Calculations on MnScCr2Se6 in R3 with r²SCAN yield a density of states at the Fermi level of 0.37 per eV per atom.